Computed values

| Compound | Case | Method | Remark | Result |
|---|---|---|---|---|
| TiN(100) (clean surface) | MoCl5 adsorbed on a full inhibitor layer of methanesulfonic acid (bound by MeSO3H → CH3SO3* + ½ H2; 5.6 per nm²), less one molecule per cell,, A = 1.78 nm² per cell | r2SCAN+rVV10 | the adsorbed precursor is ionized, so this holds only at about one per cell | shortest distance from the molecule's Cl to an inhibitor's H 2.44 Å; height of the precursor's Mo above the undisturbed layer's top heavy atom 1.6 Å; net Bader charge of the adsorbed molecule -0.76 e |
| amorphous HfO2 with 6.7 OH per nm² | reaction [C8H17S]* + Hf(NMe2)4 → NMe2* + [C8H17S]Hf(NMe2)3 (Hf(NMe2)4 = tetrakis(dimethylamido)hafnium) at a full inhibitor layer of 1-octanethiol (bound by OctSH + OH* → C8H17S* + H2O; 4.2 per nm²), less one molecule per cell,, 1.19 nm² cell | ωB97M-V//r2SCAN+rVV10 | not checked against measurements; from a constrained structure, not a true saddle; one patch of a glass that a learned potential made; the products lie above the transition state | transition-state energy (relative to the separated reactants) -0.55 eV |